Simulation summary

Q: What does DFT (r2SCAN) give for the (110) surface of CaLa in P4/nmm (7.9 Å film)?
A: The work function is 2.81 eV.

Q: What does rVV10 give for a neutral W-on-Se antisite (site 5 of 8) in Ta2WMoSe8 in P1 (24-atom cell)?
A: The density of states within about 0.4 eV of the Fermi level is 0.378 states/eV per atom.

Q: What does DFT (LDA) give for As(N) (site 4 of 4) in AlGa3N4 in R3m (substituted fraction x = 1/16) (remark: doubtful: it includes the strain energy of another functional's geometry)?
A: The substitution energy is 5.07 eV.

Task: estimate the DFT (r2SCAN) result for PbRh3 in Fmmm.
Answer: density of states within about 0.4 eV of the Fermi level 1.096 states/eV per atom, shear modulus (Hill average) 68.45 GPa, Young's modulus (Hill average) 184.6 GPa, Poisson's ratio (Hill average) 0.349, longitudinal speed of sound in a polycrystal 4.660 km/s and transverse speed of sound in a polycrystal 2.246 km/s

Q: What does BLYP give for Ni(Cu) (next to 8 Al and 3 Co) in Al6CoCu2Ir in P3m1 (25% Ni-doped)?
A: The density of states within about 0.4 eV of the Fermi level is 0.341 states/eV per atom.

Task: estimate the OFR2 result for AgAu2 in Cmcm.
Answer: theoretical band gap 0.00 eV

Task: estimate the hybrid DFT (HSE06) result for the (11-20) face of HSSc in P-6m2 (3.5-Å-thick slab).
Answer: surface energy 0.75 J/m2

Q: What does HSE06+D3(BJ) give for Se(i)⁰ in HfSe6Te2Zr3 in P3m1 (36 atoms per supercell, pure elements as reference) (remark: doubtful: it includes the strain energy of another functional's geometry)?
A: The formation energy is 1.27 eV.

Task: estimate the DFT-PBEsol result for Cu substituting for Sc in wolframite-type ScTaO4 in P2/c (1 in 4).
Answer: theoretical widest gap near the Fermi level 2.885 eV and theoretical gap between filled and empty levels 0.461 eV

Task: estimate the MS0 result for Na(Li)⁰ in Li2NaSb in Fm-3m (32 atoms per supercell, pure elements as reference).
Answer: formation energy 0.64 eV

Task: estimate the HSEsol result for a neutral Bi vacancy (12-fold site) in YAuBi2 in C2/m (32-atom cell).
Answer: density of states within about 0.4 eV of the Fermi level 0.319 states/eV per atom

Q: What does r2SCAN+SOC give for AuC2GaTi4 in P-6m2 (remark: doubtful: it includes the strain energy of another functional's geometry)?
A: The formation energy is -0.83 eV/atom.

Q: What does hybrid DFT (HSE06) give for a film, in (10-10) orientation, of As2Ba3BiNa3 (roughly 7 angstroms thick, using the ordered phase's crystallographic axes, outermost barium atoms replaced by calcium)?
A: The theoretical smallest direct gap is 0.583 eV.

Task: estimate the DFT (r2SCAN) result for V(C)⁰ in CCoN2 in P63/mmc (cell size N_atoms = 32).
Answer: density of states within about 0.4 eV of the Fermi level 0.328 states/eV per atom

Q: What does HSEsol give for BaGa4O7 in Pmn21?
A: The theoretical widest gap near the Fermi level is 4.631 eV and the theoretical gap between filled and empty levels is 4.631 eV.

Task: estimate the EV93 result for the (001) face of CsFI in I4/mmm (10.5-Å-thick slab).
Answer: work function 5.78 eV